Simulation summary

At the LAK on r2SCAN geometries level, an O atom (neighbours Zn at 1.99 Å (which has 4 O), In at 2.09 Å (4 O), In at 2.19 Å (5 O), Zn at 2.24 Å (5 O); 2.83 Å from the defect) at an O vacancy (charge +1; the missing O was bonded to 2 In, 1 Ga and 1 Zn; nearest metals Ga at 1.8 Å, In at 2.0 Å, Zn at 2.4 Å, In at 2.7 Å and In at 3.6 Å) in amorphous mixed oxide of indium, gallium and zinc in the atomic proportions 5:1:6 (remark: not checked against measurements; a learned potential made the glass; this form is never the stable one in HSE06) shows an oxygen-17 isotropic hyperfine coupling (HFC) of -28.4 MHz, a ¹⁷O hyperfine principal value (smallest in magnitude) of -18.4 MHz, a ¹⁷O hyperfine tensor eigenvalue of second-largest magnitude of -18.5 MHz and an oxygen-17 principal hyperfine parameter A of largest magnitude of -48.4 MHz.

At the HSE06 on r2SCAN geometries level, an O atom (neighbours Ga at 1.86 Å (which has 4 O), Zn at 2.06 Å (5 O), Zn at 2.07 Å (4 O), Zn at 2.08 Å (4 O); 2.87 Å from the defect) at an O vacancy (charge +1; the missing O was bonded to 3 Zn; nearest metals Zn at 1.9 Å, Zn at 1.9 Å, Zn at 2.5 Å, Zn at 3.0 Å and Zn at 3.0 Å) in amorphous mixed oxide of indium, gallium and zinc in the atomic proportions 1:1:4 (remark: not checked against measurements; a learned potential made the glass; it may ionize in a larger cell; this form is never the stable one in HSE06) shows an oxygen-17 isotropic hyperfine coupling (HFC) of -47.3 MHz, a ¹⁷O hyperfine principal value (smallest in magnitude) of -41.2 MHz, a ¹⁷O hyperfine tensor eigenvalue of second-largest magnitude of -41.2 MHz and an oxygen-17 principal hyperfine parameter A of largest magnitude of -59.6 MHz.

According to HSE06 on r2SCAN geometries, an O atom (neighbours Ga at 1.78 Å (which has 3 O), Zn at 2.00 Å (4 O), In at 2.11 Å (5 O); 2.96 Å from the defect) at an O vacancy (charge +1; the missing O was bonded to 1 In, 1 Ga and 2 Zn; nearest metals Ga at 1.9 Å, Zn at 2.0 Å, Zn at 2.4 Å, In at 2.6 Å and In at 3.4 Å) in amorphous mixed oxide of indium, gallium and zinc in the atomic proportions 3:1:2 (remark: not checked against measurements; a learned potential made the glass; this form is never the stable one in HSE06) has an oxygen-17 isotropic hyperfine coupling (HFC) of -52.3 MHz, a ¹⁷O hyperfine principal value (smallest in magnitude) of -36.7 MHz, a ¹⁷O hyperfine tensor eigenvalue of second-largest magnitude of -37.5 MHz and an oxygen-17 principal hyperfine parameter A of largest magnitude of -82.8 MHz.

At the HSE06 on r2SCAN geometries level, an O atom (neighbours Ga at 1.87 Å (which has 4 O), In at 2.12 Å (5 O), In at 2.13 Å (4 O); 2.33 Å from the defect) at an O vacancy (charge +1; the missing O was bonded to 2 In and 1 Ga; nearest metals Ga at 1.7 Å, In at 1.9 Å, In at 2.7 Å, Ga at 3.1 Å and Ga at 3.2 Å) in amorphous In-Ga-O with In:Ga = 1:1 (remark: not checked against measurements; a learned potential made the glass; this form is never the stable one in HSE06) shows an oxygen-17 isotropic hyperfine coupling (HFC) of -47.3 MHz, a ¹⁷O hyperfine principal value (smallest in magnitude) of -35.5 MHz, a ¹⁷O hyperfine tensor eigenvalue of second-largest magnitude of -35.8 MHz and an oxygen-17 principal hyperfine parameter A of largest magnitude of -70.6 MHz.

According to LAK on r2SCAN geometries, an O atom (neighbours In at 2.11 Å (which has 5 O), In at 2.13 Å (6 O), In at 2.26 Å (7 O), In at 2.31 Å (6 O); 2.81 Å from the defect) at an O vacancy (charge +1; the missing O was bonded to 3 In; nearest metals In at 2.0 Å, In at 2.1 Å, In at 2.3 Å, In at 3.3 Å and Ga at 3.6 Å) in amorphous mixed oxide of indium, gallium and zinc in the atomic proportions 3:1:1 (remark: not checked against measurements; a learned potential made the glass; it may ionize in a larger cell; this form is never the stable one in HSE06) has an oxygen-17 isotropic hyperfine coupling (HFC) of -32.4 MHz, a ¹⁷O hyperfine principal value (smallest in magnitude) of -27.1 MHz, a ¹⁷O hyperfine tensor eigenvalue of second-largest magnitude of -27.3 MHz and an oxygen-17 principal hyperfine parameter A of largest magnitude of -42.8 MHz.

According to r²SCAN, an O atom (neighbours Ga at 1.85 Å (which has 4 O), Zn at 1.93 Å (4 O), Zn at 1.98 Å (4 O); H at 2.18 Å; 2.18 Å from the defect) at interstitial H (charge 0; as H on metal; nearest metals Zn at 1.8 Å, Zn at 1.8 Å, Ga at 2.9 Å, Ga at 2.9 Å and Zn at 3.2 Å) in amorphous mixed oxide of indium, gallium and zinc in the atomic proportions 1:3:6 (remark: a learned potential made the glass; the structure isn't a minimum in HSE06; this form is never the stable one in HSE06) has an oxygen-17 isotropic hyperfine coupling (HFC) of -52.0 MHz, a ¹⁷O hyperfine principal value (smallest in magnitude) of -17.0 MHz, a ¹⁷O hyperfine tensor eigenvalue of second-largest magnitude of -17.0 MHz and an oxygen-17 principal hyperfine parameter A of largest magnitude of -121 MHz.

According to r²SCAN, an O atom (neighbours Ga at 1.84 Å (which has 4 O), Ga at 1.89 Å (3 O), Ga at 2.13 Å (4 O); 2.36 Å from the defect) at an O vacancy holding one H (charge 0; as H on metal; the missing O was bonded to 3 Ga; nearest metals Ga at 1.6 Å, Ga at 1.9 Å, Ga at 2.3 Å, Ga at 3.4 Å and Ga at 3.6 Å) in amorphous In-Ga-O with In:Ga = 1:5 (remark: not checked against measurements; a learned potential made the glass; this form is never the stable one in HSE06) has an oxygen-17 isotropic hyperfine coupling (HFC) of -44.9 MHz, a ¹⁷O hyperfine principal value (smallest in magnitude) of -32.9 MHz, a ¹⁷O hyperfine tensor eigenvalue of second-largest magnitude of -33.4 MHz and an oxygen-17 principal hyperfine parameter A of largest magnitude of -68.5 MHz.

At the HSE06 on r2SCAN geometries level, an O atom (neighbours Ga at 1.81 Å (which has 3 O), Zn at 1.96 Å (4 O), In at 2.07 Å (5 O); 2.7 Å from the defect) at an O vacancy (charge +1; the missing O was bonded to 2 In, 1 Ga and 1 Zn; nearest metals Zn at 1.7 Å, Ga at 1.9 Å, In at 2.3 Å, In at 2.7 Å and Zn at 3.8 Å) in a-InGaZnO₄ at a low density of 5.53 g/cm³ (remark: not checked against measurements; a learned potential made the glass; this form is never the stable one in HSE06) shows an oxygen-17 isotropic hyperfine coupling (HFC) of -28.0 MHz, a ¹⁷O hyperfine principal value (smallest in magnitude) of -14.6 MHz, a ¹⁷O hyperfine tensor eigenvalue of second-largest magnitude of -14.8 MHz and an oxygen-17 principal hyperfine parameter A of largest magnitude of -54.7 MHz.

According to r²SCAN, an O atom (neighbours Ga at 1.84 Å (which has 4 O), Zn at 1.94 Å (4 O), In at 2.06 Å (5 O); 2.62 Å from the defect) at an O vacancy (charge +1; the missing O was bonded to 1 In, 1 Ga and 2 Zn; nearest metals Zn at 2.2 Å, Ga at 2.3 Å, In at 2.5 Å, Zn at 2.7 Å and Zn at 2.9 Å) in amorphous mixed oxide of indium, gallium and zinc in the atomic proportions 1:1:2 (remark: not checked against measurements; a learned potential made the glass; this form is never the stable one in HSE06) has an oxygen-17 isotropic hyperfine coupling (HFC) of -68.7 MHz, a ¹⁷O hyperfine principal value (smallest in magnitude) of -60.0 MHz, a ¹⁷O hyperfine tensor eigenvalue of second-largest magnitude of -60.2 MHz and an oxygen-17 principal hyperfine parameter A of largest magnitude of -85.9 MHz.

According to HSE06 on r2SCAN geometries, an O atom (neighbours Ga at 1.89 Å (which has 3 O), Zn at 2.04 Å (4 O), In at 2.13 Å (4 O), In at 2.46 Å (6 O); 2.41 Å from the defect) at an O vacancy (charge +1; the missing O was bonded to 1 In, 1 Ga and 1 Zn; nearest metals Ga at 1.8 Å, Zn at 1.9 Å, In at 2.4 Å, Zn at 3.3 Å and Zn at 3.4 Å) in amorphous mixed oxide of indium, gallium and zinc in the atomic proportions 2:1:2 (remark: not checked against measurements; a learned potential made the glass; this form is never the stable one in HSE06) has an oxygen-17 isotropic hyperfine coupling (HFC) of -38.1 MHz, a ¹⁷O hyperfine principal value (smallest in magnitude) of -26.0 MHz, a ¹⁷O hyperfine tensor eigenvalue of second-largest magnitude of -26.1 MHz and an oxygen-17 principal hyperfine parameter A of largest magnitude of -62.3 MHz.

According to r²SCAN, an O atom (neighbours Ga at 1.86 Å (which has 4 O), Ga at 1.89 Å (4 O), Ga at 1.93 Å (4 O); 1.45 Å from the defect) at an O vacancy (charge +1; the missing O was bonded to 3 Ga; nearest metals Ga at 1.7 Å, Ga at 1.8 Å, Ga at 2.1 Å, Ga at 3.1 Å and Ga at 3.1 Å) in am-Ga₂O₃ (remark: not checked against measurements; a learned potential made the glass; this form is never the stable one in HSE06) has an oxygen-17 isotropic hyperfine coupling (HFC) of -152 MHz, a ¹⁷O hyperfine principal value (smallest in magnitude) of -138 MHz, a ¹⁷O hyperfine tensor eigenvalue of second-largest magnitude of -139 MHz and an oxygen-17 principal hyperfine parameter A of largest magnitude of -178 MHz.

According to r²SCAN, an O atom (neighbours Zn at 1.96 Å (which has 4 O), In at 2.04 Å (5 O), In at 2.14 Å (5 O); 3.66 Å from the defect) at an O vacancy holding two H (charge +1; as two H on metals; the missing O was bonded to 2 In and 1 Zn; nearest metals Zn at 1.8 Å, In at 2.1 Å, In at 2.2 Å, In at 3.2 Å and In at 3.4 Å) in amorphous In-Zn-O with In:Zn = 1:1 (remark: a learned potential made the glass; the structure isn't a minimum in HSE06; this form is never the stable one in HSE06) has an oxygen-17 isotropic hyperfine coupling (HFC) of -9.5 MHz, a ¹⁷O hyperfine principal value (smallest in magnitude) of 0.4 MHz, a ¹⁷O hyperfine tensor eigenvalue of second-largest magnitude of 0.6 MHz and an oxygen-17 principal hyperfine parameter A of largest magnitude of -29.5 MHz.

According to r²SCAN, an O atom (neighbours Zn at 1.96 Å (which has 4 O), Zn at 1.98 Å (4 O), Zn at 1.99 Å (3 O), Zn at 2.09 Å (4 O); 3.19 Å from the defect) at an O vacancy holding one H (charge 0; as H on metal; the missing O was bonded to 5 Zn; nearest metals Zn at 2.0 Å, Zn at 2.2 Å, Zn at 2.2 Å, Zn at 2.4 Å and Zn at 2.4 Å) in amorphous Ga-Zn-O with Ga:Zn = 1:5 (remark: not checked against measurements; a learned potential made the glass; it may ionize in a larger cell; this form is never the stable one in HSE06) has an oxygen-17 isotropic hyperfine coupling (HFC) of -43.4 MHz, a ¹⁷O hyperfine principal value (smallest in magnitude) of -38.0 MHz, a ¹⁷O hyperfine tensor eigenvalue of second-largest magnitude of -38.2 MHz and an oxygen-17 principal hyperfine parameter A of largest magnitude of -54.0 MHz.

According to r²SCAN, an O atom (neighbours Zn at 1.97 Å (which has 4 O), Zn at 2.01 Å (3 O), In at 2.21 Å (5 O), In at 2.27 Å (6 O); 3.26 Å from the defect) at an O vacancy (charge +1; the missing O was bonded to 3 Zn; nearest metals Zn at 1.7 Å, Zn at 1.8 Å, Zn at 2.1 Å, Zn at 2.9 Å and Zn at 3.2 Å) in amorphous In-Zn-O with In:Zn = 1:2 (remark: not checked against measurements; a learned potential made the glass; it may ionize in a larger cell; this form is never the stable one in HSE06) has an oxygen-17 isotropic hyperfine coupling (HFC) of -52.9 MHz, a ¹⁷O hyperfine principal value (smallest in magnitude) of -44.6 MHz, a ¹⁷O hyperfine tensor eigenvalue of second-largest magnitude of -44.8 MHz and an oxygen-17 principal hyperfine parameter A of largest magnitude of -69.3 MHz.

According to HSE06 on r2SCAN geometries, an O atom (neighbours Zn at 1.96 Å (which has 4 O), In at 2.06 Å (5 O), In at 2.20 Å (6 O), In at 2.23 Å (4 O); 2.74 Å from the defect) at an O vacancy (charge +1; the missing O was bonded to 2 In and 2 Zn; nearest metals Zn at 2.0 Å, In at 2.0 Å, In at 2.4 Å, Zn at 2.8 Å and In at 3.4 Å) in amorphous mixed oxide of indium, gallium and zinc in the atomic proportions 2:1:3 (remark: not checked against measurements; a learned potential made the glass; it may ionize in a larger cell; this form is never the stable one in HSE06) has an oxygen-17 isotropic hyperfine coupling (HFC) of -59.2 MHz, a ¹⁷O hyperfine principal value (smallest in magnitude) of -48.1 MHz, a ¹⁷O hyperfine tensor eigenvalue of second-largest magnitude of -48.6 MHz and an oxygen-17 principal hyperfine parameter A of largest magnitude of -80.9 MHz.

According to LAK on r2SCAN geometries, an O atom (neighbours Ga at 1.81 Å (which has 4 O), Ga at 1.82 Å (3 O); 3.04 Å from the defect) at an O vacancy holding one H (charge 0; as H on metal; the missing O was bonded to 1 Ga and 3 Zn; nearest metals Zn at 1.4 Å, Ga at 1.8 Å, Ga at 3.2 Å, Zn at 3.4 Å and Ga at 3.6 Å) in amorphous mixed oxide of indium, gallium and zinc in the atomic proportions 1:3:2 (remark: not checked against measurements; a learned potential made the glass; this form is never the stable one in HSE06) has an oxygen-17 isotropic hyperfine coupling (HFC) of -15.0 MHz, a ¹⁷O hyperfine principal value (smallest in magnitude) of -5.0 MHz, a ¹⁷O hyperfine tensor eigenvalue of second-largest magnitude of -5.1 MHz and an oxygen-17 principal hyperfine parameter A of largest magnitude of -34.9 MHz.

At the LAK on r2SCAN geometries level, an O atom (neighbours Ga at 1.84 Å (which has 4 O), Ga at 1.88 Å (4 O), Zn at 2.02 Å (5 O); H at 2.22 Å; 2.22 Å from the defect) at interstitial H (charge 0; as H on metal; nearest metals Zn at 1.7 Å, Zn at 2.3 Å, Ga at 2.9 Å, Ga at 3.2 Å and Ga at 3.3 Å) in amorphous In-Ga-Zn oxide (In:Ga:Zn = 3:2:1) (remark: a learned potential made the glass; the structure isn't a minimum in HSE06; this form is never the stable one in HSE06) shows an oxygen-17 isotropic hyperfine coupling (HFC) of -48.4 MHz, a ¹⁷O hyperfine principal value (smallest in magnitude) of -30.5 MHz, a ¹⁷O hyperfine tensor eigenvalue of second-largest magnitude of -30.8 MHz and an oxygen-17 principal hyperfine parameter A of largest magnitude of -84.1 MHz.

According to HSE06 on r2SCAN geometries, an O atom (neighbours Ga at 1.80 Å (which has 3 O), Ga at 1.84 Å (4 O), In at 2.17 Å (6 O); 3.1 Å from the defect) at an O vacancy (charge +1; the missing O was bonded to 1 In and 3 Ga; nearest metals Ga at 1.8 Å, Ga at 1.8 Å, Ga at 2.3 Å, In at 2.8 Å and Ga at 3.1 Å) in amorphous In-Ga-O with In:Ga = 1:2 (remark: not checked against measurements; a learned potential made the glass; this form is never the stable one in HSE06) has an oxygen-17 isotropic hyperfine coupling (HFC) of -41.6 MHz, a ¹⁷O hyperfine principal value (smallest in magnitude) of -34.2 MHz, a ¹⁷O hyperfine tensor eigenvalue of second-largest magnitude of -34.7 MHz and an oxygen-17 principal hyperfine parameter A of largest magnitude of -55.8 MHz.

According to LAK on r2SCAN geometries, an O atom (neighbours Ga at 1.86 Å (which has 4 O), In at 2.09 Å (4 O), In at 2.37 Å (6 O), In at 2.43 Å (6 O); 3.34 Å from the defect) at an O vacancy (charge +1; the missing O was bonded to 4 In; nearest metals In at 2.0 Å, In at 2.4 Å, In at 2.6 Å, In at 2.6 Å and Zn at 3.3 Å) in amorphous mixed oxide of indium, gallium and zinc in the atomic proportions 5:1:3 (remark: not checked against measurements; a learned potential made the glass; it may ionize in a larger cell) has an oxygen-17 isotropic hyperfine coupling (HFC) of -61.3 MHz, a ¹⁷O hyperfine principal value (smallest in magnitude) of -49.7 MHz, a ¹⁷O hyperfine tensor eigenvalue of second-largest magnitude of -49.9 MHz and an oxygen-17 principal hyperfine parameter A of largest magnitude of -84.3 MHz.

At the LAK on r2SCAN geometries level, an O atom (neighbours Ga at 1.89 Å (which has 4 O), Ga at 1.90 Å (3 O), Ga at 2.05 Å (6 O), Ga at 2.34 Å (5 O); 3.51 Å from the defect) at an O vacancy holding one H (charge 0; as H on metal; the missing O was bonded to 3 Ga; nearest metals Ga at 1.6 Å, Ga at 2.1 Å, Ga at 2.1 Å, Zn at 3.4 Å and Ga at 3.5 Å) in amorphous Ga-Zn oxide (Ga:Zn = 2:1) (remark: not checked against measurements; a learned potential made the glass; this form is never the stable one in HSE06) shows an oxygen-17 isotropic hyperfine coupling (HFC) of -41.1 MHz, a ¹⁷O hyperfine principal value (smallest in magnitude) of -32.7 MHz, a ¹⁷O hyperfine tensor eigenvalue of second-largest magnitude of -32.8 MHz and an oxygen-17 principal hyperfine parameter A of largest magnitude of -57.9 MHz.

According to HSE06 on r2SCAN geometries, an O atom (neighbours In at 2.16 Å (which has 5 O), In at 2.17 Å (4 O), In at 2.25 Å (6 O), In at 2.33 Å (6 O); 2.86 Å from the defect) at an O vacancy (charge +1; the missing O was bonded to 3 In and 1 Zn; nearest metals Zn at 2.0 Å, In at 2.1 Å, In at 2.5 Å, In at 3.0 Å and Zn at 3.6 Å) in amorphous mixed oxide of indium, gallium and zinc in the atomic proportions 4:2:3 (remark: not checked against measurements; a learned potential made the glass; it may ionize in a larger cell; this form is never the stable one in HSE06) has an oxygen-17 isotropic hyperfine coupling (HFC) of -106 MHz, a ¹⁷O hyperfine principal value (smallest in magnitude) of -94.0 MHz, a ¹⁷O hyperfine tensor eigenvalue of second-largest magnitude of -94.0 MHz and an oxygen-17 principal hyperfine parameter A of largest magnitude of -131 MHz.

At the HSE06 on r2SCAN geometries level, an O atom (neighbours Ga at 1.97 Å (which has 6 O), Ga at 2.00 Å (5 O), In at 2.11 Å (6 O), In at 2.30 Å (5 O); 3.09 Å from the defect) at an O vacancy (charge +1; the missing O was bonded to 1 In, 2 Ga and 1 Zn; nearest metals In at 2.1 Å, Ga at 2.4 Å, Zn at 2.6 Å, Ga at 2.8 Å and Zn at 3.2 Å) in amorphous mixed oxide of indium, gallium and zinc in the atomic proportions 1:4:1 (remark: not checked against measurements; a learned potential made the glass; this form is never the stable one in HSE06) shows an oxygen-17 isotropic hyperfine coupling (HFC) of -41.7 MHz, a ¹⁷O hyperfine principal value (smallest in magnitude) of -34.3 MHz, a ¹⁷O hyperfine tensor eigenvalue of second-largest magnitude of -34.3 MHz and an oxygen-17 principal hyperfine parameter A of largest magnitude of -56.6 MHz.

According to r²SCAN, an O atom (neighbours Zn at 1.90 Å (which has 4 O), Zn at 1.92 Å (3 O), Zn at 2.13 Å (5 O), Zn at 2.16 Å (5 O); 3.42 Å from the defect) at an O vacancy (charge +1; the missing O was bonded to 1 In and 3 Zn; nearest metals Zn at 1.8 Å, Zn at 2.0 Å, Zn at 2.4 Å, In at 2.6 Å and Zn at 3.1 Å) in amorphous In-Zn oxide (In:Zn = 1:3) (remark: not checked against measurements; a learned potential made the glass; it may ionize in a larger cell; this form is never the stable one in HSE06) has an oxygen-17 isotropic hyperfine coupling (HFC) of -19.6 MHz, a ¹⁷O hyperfine principal value (smallest in magnitude) of -12.9 MHz, a ¹⁷O hyperfine tensor eigenvalue of second-largest magnitude of -13.0 MHz and an oxygen-17 principal hyperfine parameter A of largest magnitude of -33.0 MHz.

According to LAK on r2SCAN geometries, an O atom (neighbours Ga at 1.92 Å (which has 4 O), Ga at 1.92 Å (3 O), In at 2.39 Å (7 O), In at 2.44 Å (6 O); 3.07 Å from the defect) at an O vacancy (charge +1; the missing O was bonded to 2 In and 1 Ga; nearest metals Ga at 1.8 Å, In at 2.5 Å, In at 2.6 Å, Ga at 2.9 Å and In at 3.6 Å) in amorphous In-Ga-O with In:Ga = 3:1 (remark: not checked against measurements; a learned potential made the glass; it may ionize in a larger cell; this form is never the stable one in HSE06) has an oxygen-17 isotropic hyperfine coupling (HFC) of -46.6 MHz, a ¹⁷O hyperfine principal value (smallest in magnitude) of -36.3 MHz, a ¹⁷O hyperfine tensor eigenvalue of second-largest magnitude of -36.4 MHz and an oxygen-17 principal hyperfine parameter A of largest magnitude of -67.2 MHz.

According to r²SCAN, an O atom (neighbours Ga at 1.88 Å (which has 4 O), Zn at 2.01 Å (4 O), Ga at 2.05 Å (6 O), Ga at 2.17 Å (4 O); 2.97 Å from the defect) at an O vacancy holding one H (charge 0; as H on metal; the missing O was bonded to 3 Ga and 1 Zn; nearest metals Ga at 1.6 Å, Ga at 1.9 Å, Ga at 2.3 Å, Zn at 2.7 Å and Ga at 3.4 Å) in amorphous Ga-Zn oxide (Ga:Zn = 5:1) (remark: not checked against measurements; a learned potential made the glass; this form is never the stable one in HSE06) has an oxygen-17 isotropic hyperfine coupling (HFC) of -36.4 MHz, a ¹⁷O hyperfine principal value (smallest in magnitude) of -28.6 MHz, a ¹⁷O hyperfine tensor eigenvalue of second-largest magnitude of -28.7 MHz and an oxygen-17 principal hyperfine parameter A of largest magnitude of -51.8 MHz.

At the HSE06 on r2SCAN geometries level, an O atom (neighbours Ga at 1.85 Å (which has 4 O), Zn at 1.94 Å (4 O), Zn at 2.04 Å (4 O), In at 2.39 Å (4 O); 2.77 Å from the defect) at an O vacancy (charge +1; the missing O was bonded to 2 In, 1 Ga and 1 Zn; nearest metals Zn at 1.6 Å, In at 1.9 Å, In at 2.4 Å, Ga at 2.6 Å and Ga at 3.7 Å) in amorphous In-Ga-Zn oxide (In:Ga:Zn = 2:3:1) (remark: not checked against measurements; a learned potential made the glass; it may ionize in a larger cell; this form is never the stable one in HSE06) shows an oxygen-17 isotropic hyperfine coupling (HFC) of -111 MHz, a ¹⁷O hyperfine principal value (smallest in magnitude) of -100 MHz, a ¹⁷O hyperfine tensor eigenvalue of second-largest magnitude of -100 MHz and an oxygen-17 principal hyperfine parameter A of largest magnitude of -134 MHz.

At the LAK on r2SCAN geometries level, an O atom (neighbours Zn at 1.89 Å (which has 3 O), Ga at 1.92 Å (4 O), Zn at 2.07 Å (4 O); 2.4 Å from the defect) at an O vacancy (charge +1; the missing O was bonded to 1 Ga and 2 Zn; nearest metals Zn at 1.7 Å, Ga at 1.9 Å, Zn at 2.1 Å, Ga at 3.1 Å and Ga at 3.4 Å) in amorphous Ga-Zn-O with Ga:Zn = 1:1 (remark: not checked against measurements; a learned potential made the glass; this form is never the stable one in HSE06) shows an oxygen-17 isotropic hyperfine coupling (HFC) of -41.5 MHz, a ¹⁷O hyperfine principal value (smallest in magnitude) of -33.9 MHz, a ¹⁷O hyperfine tensor eigenvalue of second-largest magnitude of -34.3 MHz and an oxygen-17 principal hyperfine parameter A of largest magnitude of -56.3 MHz.

At the HSE06 on r2SCAN geometries level, an O atom (neighbours Ga at 1.86 Å (which has 4 O), In at 2.22 Å (5 O), In at 2.24 Å (6 O); 2.43 Å from the defect) at an O vacancy (charge +1; the missing O was bonded to 2 In and 2 Ga; nearest metals In at 1.8 Å, Ga at 2.0 Å, In at 2.3 Å, Ga at 2.8 Å and Ga at 3.4 Å) in amorphous In-Ga oxide (In:Ga = 2:1) (remark: not checked against measurements; a learned potential made the glass; it may ionize in a larger cell; this form is never the stable one in HSE06) shows an oxygen-17 isotropic hyperfine coupling (HFC) of -85.0 MHz, a ¹⁷O hyperfine principal value (smallest in magnitude) of -74.0 MHz, a ¹⁷O hyperfine tensor eigenvalue of second-largest magnitude of -75.0 MHz and an oxygen-17 principal hyperfine parameter A of largest magnitude of -106 MHz.

At the HSE06 on r2SCAN geometries level, an O atom (neighbours Zn at 1.96 Å (which has 4 O), Zn at 1.97 Å (3 O), In at 2.19 Å (6 O), In at 2.41 Å (6 O); 3.52 Å from the defect) at an O vacancy (charge +1; the missing O was bonded to 1 In and 2 Zn; nearest metals Zn at 1.8 Å, In at 2.1 Å, Zn at 2.5 Å, In at 3.5 Å and In at 3.5 Å) in amorphous In-Zn-O with In:Zn = 2:1 (remark: not checked against measurements; a learned potential made the glass; this form is never the stable one in HSE06) shows an oxygen-17 isotropic hyperfine coupling (HFC) of -29.0 MHz, a ¹⁷O hyperfine principal value (smallest in magnitude) of -19.8 MHz, a ¹⁷O hyperfine tensor eigenvalue of second-largest magnitude of -20.0 MHz and an oxygen-17 principal hyperfine parameter A of largest magnitude of -47.3 MHz.

At the HSE06 on r2SCAN geometries level, an O atom (neighbours In at 2.11 Å (which has 6 O), In at 2.23 Å (5 O), In at 2.26 Å (6 O), In at 2.48 Å (6 O); 2.39 Å from the defect) at interstitial H (charge 0; as H on metal; nearest metals In at 2.2 Å, In at 2.6 Å, Ga at 2.6 Å, In at 2.7 Å and In at 3.0 Å) in amorphous mixed oxide of indium, gallium and zinc in the atomic proportions 4:1:1 (remark: a learned potential made the glass; the structure isn't a minimum in HSE06; this form is never the stable one in HSE06) shows an oxygen-17 isotropic hyperfine coupling (HFC) of -22.2 MHz, a ¹⁷O hyperfine principal value (smallest in magnitude) of 1.8 MHz, a ¹⁷O hyperfine tensor eigenvalue of second-largest magnitude of 2.4 MHz and an oxygen-17 principal hyperfine parameter A of largest magnitude of -70.7 MHz.